DFT results

DFT (r2SCAN) predicts that Nb$_2$WMn [P4/mmm, #123] has an average Bader volume per Nb atom of 15.3 Å3, an average Bader volume per W atom of 19.2 Å3 and an average Bader volume per Mn atom of 15.1 Å3.
r²SCAN+rVV10 predicts that ordered NbSe$_{1.5}$S$_{0.5}$ [P-6m2, #187] has a cell volume per atom of 21.9 Å³ per atom.
DFT (r2SCAN) predicts that Zr$_6$O$_2$N [Pnnm, #58] (remark: metallic, and in good metals electrons carry most of the heat) has a Wiedemann–Franz electronic thermal conductivity at 300 K of 11 W/mK, a K/G of 1.61, a longitudinal acoustic velocity of 6.70 km s⁻¹, a shear wave velocity of 3.90 km s⁻¹, an average sound speed v$_{avg}$ of 4.33 km s⁻¹, a Debye characteristic temperature of 511 K and a κ$_{min}$ of 1.3 W/mK.
DFT (r2SCAN) predicts that TlSrIO$_6$ [P-31c, #163] has an absolute value of eQV_zz/h at the oxygen nucleus of 8.46 MHz and a highest nuclear quadrupole resonance frequency of oxygen of 2.40 MHz.
DFT (r2SCAN) gives K$_2$PdCl$_4$F$_2$ [I4/mmm, #139] an average Bader volume per K atom of 21.2 Å3, an average Bader volume per Pd atom of 11.7 Å3, an average Bader volume per Cl atom of 29.3 Å3 and an average Bader volume per F atom of 17.7 Å3.
DFT (r2SCAN) predicts that La$_2$Si$_2$O$_7$ [C2/m, #12] has a V$_{zz}$ at the La nucleus of 18.7 ×10²¹ V/m², a η of the EFG at La of 0.51, an absolute value of eQV_zz/h at the lanthanum nucleus of 93.4 MHz, a highest nuclear quadrupole resonance frequency of lanthanum of 19.5 MHz, a V$_{zz}$ at the Si nucleus of 2.24 ×10²¹ V/m² and a η of the EFG at Si of 0.16.
DFT (r2SCAN) gives MgAg$_{12}$Al$_6$ [R-3, #148] a bulk modulus B$_0$ of 104 GPa.
DFT (r2SCAN) predicts that Sc$_5$NiZn$_4$ [P4/mmm, #123] has a Bader partial charge averaged over Sc sites of 1.46 e, a Bader partial charge averaged over Ni sites of -1.67 e and a Bader partial charge averaged over Zn sites of -1.40 e.
r²SCAN+rVV10 predicts that C16H14Cl2Cu2N2O2 [P21/c] has an absolute value of eQV_zz/h at the copper nucleus of 31.2 MHz, a highest nuclear quadrupole resonance frequency of copper of 15.7 MHz, a V$_{zz}$ at the O nucleus of -17.7 ×10²¹ V/m², a η of the EFG at O of 0.17, an absolute value of eQV_zz/h at the oxygen nucleus of 10.9 MHz and a highest nuclear quadrupole resonance frequency of oxygen of 3.26 MHz.
r²SCAN+rVV10 gives C$_6$H$_{16}$Cl$_2$N$_{12}$O [Cmc2$_1$, #36] a V$_{zz}$ at the O nucleus of -13.6 ×10²¹ V/m², a η of the EFG at O of 0.86, an absolute value of eQV_zz/h at the oxygen nucleus of 8.40 MHz and a highest nuclear quadrupole resonance frequency of oxygen of 2.27 MHz.
r²SCAN+rVV10 gives Ag$_2$MgSbS$_4$ [I-4, #82] a ρλ along the worst axis of 225 ×10⁻¹⁶ Ω m² and a current spin polarization of -46 %.
DFT (r2SCAN) predicts that SrZn$_3$In [I4mm, #107] has a V$_{zz}$ at the Sr nucleus of 1.73 ×10²¹ V/m², a η of the EFG at Sr of 0.00, an absolute value of eQV_zz/h at the strontium nucleus of 12.8 MHz, a highest nuclear quadrupole resonance frequency of strontium of 2.13 MHz, a V$_{zz}$ at the In nucleus of 1.88 ×10²¹ V/m² and a η of the EFG at In of 0.00.
DFT (r2SCAN) gives Y$_2$PdCuGa$_4$ [Amm2, #38] a volume-normalized absorption cross section of a small nanosphere in water (400–700 nm) of 15 μm²/μm³ and a volume-normalized absorption cross section of a small nanosphere in water (700–1350 nm) of 4.5 μm²/μm³.
DFT (r2SCAN) gives Na$_3$AgIn$_2$ [Fd-3m, #227] an average Bader volume per Na atom of 13.1 Å3, an average Bader volume per Ag atom of 27.7 Å3 and an average Bader volume per In atom of 46.1 Å3.
DFT (r2SCAN) predicts that Lu$_5$Sn$_3$O [P6$_3$/mcm, #193] has a Sn 5p PDOS per atom integrated over occupied states of 3.1, a tin 5p band centre (filled states only, Fermi level at zero) of -2.54 eV, an O 2p PDOS per atom integrated over occupied states of 4.9 and an oxygen 2p band centre (filled states only, Fermi level at zero) of -5.78 eV.
DFT (r2SCAN) predicts that Ba$_3$Ag$_4$ [C2/m, #12] has a Ba 5p PDOS per atom integrated over occupied states of 6.0, a barium 5p band centre (filled states only, Fermi level at zero) of -14.39 eV, an Ag 4d PDOS per atom integrated over occupied states of 9.9 and a silver 4d band centre (filled states only, Fermi level at zero) of -4.90 eV.